- amorphous Ga-Zn mixed oxide with a molar Ga-to-Zn ratio of 1:1, O atom (bonded to 2 Ga and 1 Zn; 3.48 Å from the defect) at interstitial H (charge -1; as a hydroxyl; nearest metals Zn at 2.4 Å, Ga at 2.5 Å, Ga at 2.6 Å, Zn at 2.6 Å and Ga at 2.9 Å): r2SCAN (remark: such values missed their lab check; a learned potential made the glass; metals trap two of the electrons) quadrupole coupling C_Q of ¹⁷O 5.34 MHz, field-gradient asymmetry η 0.78
- amorphous In-Ga-Zn oxide (In:Ga:Zn = 1:4:1), O atom (bonded to 1 In, 1 Ga and 1 Zn; to 1 In, 1 Ga and 2 Zn without the defect; 3.99 Å from the defect) at an O vacancy (charge +2; the missing O was bonded to 2 Ga and 1 Zn; nearest metals Zn at 2.0 Å, Ga at 2.3 Å, Ga at 2.6 Å, In at 3.0 Å and Ga at 3.7 Å): r2SCAN (remark: such values missed their lab check; a learned potential made the glass; includes a lasting rearrangement of the glass) quadrupole coupling C_Q of ¹⁷O 5.17 MHz, field-gradient asymmetry η 0.56
- amorphous Ga-Zn oxide (Ga:Zn = 2:1), O atom (bonded to 2 Ga and 1 Zn at 1.83 to 2.10 Å), defect-free, quenched sample 6: r2SCAN with semicore states (remark: such values missed their lab check; a learned potential made the glass) quadrupole coupling C_Q of ¹⁷O 5.02 MHz
- In-Ga-Zn oxide (amorphous, 4:1:1 metal atomic ratio), O atom (bonded to 2 In, 1 Ga and 1 Zn; 2.77 Å from the defect) at an O vacancy with one H 4.2 Å away (charge -1; as H on metal; the missing O was bonded to 1 In and 2 Ga; the metals nearest to the vacant site are Zn at 1.7 Å, In at 1.8 Å, In at 2.3 Å, In at 2.4 Å and Ga at 3.5 Å): LAK on r2SCAN geometries (remark: such values missed their lab check; a learned potential made the glass; metals trap two of the electrons, and in HSE06 such forms are almost never as stable as charge +1) quadrupole coupling C_Q of ¹⁷O 3.03 MHz